Q: What does DFT (PBEsol) give for Na2CuAs (Cmcm)?
A: The mean width of the phonons, as a share of their frequency, at 300 K by the Boltzmann equation in PBEsol is 2.8 %, the lattice thermal conductivity in its worst direction at 300 K by the Boltzmann equation in PBEsol is 1.63 W/(m K), the ratio of the best direction's lattice thermal conductivity to the worst's at 300 K by the Boltzmann equation in PBEsol is 1.54, the lattice thermal conductivity in its best direction at 300 K by the Boltzmann equation in PBEsol is 2.50 W/(m K), the free path beyond which half of the heat is carried at 300 K by the Boltzmann equation in PBEsol is 11.0 nm and the mean lattice thermal conductivity with one isotope of each element at 300 K by the Boltzmann equation in PBEsol is 1.94 W/(m K).

Task: estimate the DFT (PBEsol) result for BaSr2UN4 (Fmm2).
Answer: mean width of the phonons, as a share of their frequency, at 300 K by the Boltzmann equation in PBEsol 4.8 %, lattice thermal conductivity in PBEsol at 300 K in the worst direction 1.80 W/(m K), ratio of the lattice thermal conductivity in PBEsol at 300 K in the best direction to that in the worst 1.9, lattice thermal conductivity in its best direction at 300 K by the Boltzmann equation in PBEsol 3.43 W/(m K), free path beyond which half of the heat is carried at 300 K by the Boltzmann equation in PBEsol 9.4 nm and mean lattice thermal conductivity with one isotope of each element at 300 K by the Boltzmann equation in PBEsol 2.41 W/(m K)

Q: What does DFT (PBEsol) give for PtGeS (#29)?
A: The mean width of the phonons, as a share of their frequency, at 300 K by the Boltzmann equation in PBEsol is 0.2 %, the lattice thermal conductivity in its worst direction at 300 K by the Boltzmann equation in PBEsol is 23.73 W/(m K), the ratio of the best direction's lattice thermal conductivity to the worst's at 300 K by the Boltzmann equation in PBEsol is 1.22, the lattice thermal conductivity in its best direction at 300 K by the Boltzmann equation in PBEsol is 28.94 W/(m K), the free path beyond which half of the heat is carried at 300 K by the Boltzmann equation in PBEsol is 161.6 nm and the mean lattice thermal conductivity with one isotope of each element at 300 K by the Boltzmann equation in PBEsol is 27.74 W/(m K).